Simulation summary

formula  symmetry  case  measured  theory  result
delafossite CuScO2  No. 166  under biaxial strain of +1% in the (10-10) plane  unstrained CuScO2 (delafossite, R-3m): a = 3.22, c = 17.099 Å  PBEsol  cell parameter a 3.195 Å; unit-cell parameter c 17.15 Å; ρ 4.573 g/cm³; mean NN distance 1.901 Å; shortest bond length from Cu to its first coordination sphere 1.831 Å; d_max from Cu to its first coordination shell 1.831 Å
tetragonal TiSi3C4  No. 115  under biaxial strain of +2% in the (001) plane  -  PBEsol  cell parameter a 3.188 Å; unit-cell parameter c 8.827 Å; ρ 3.334 g/cm³; mean NN distance 1.920 Å; shortest bond length from Si to its first coordination sphere 1.902 Å; d_max from Si to its first coordination shell 1.926 Å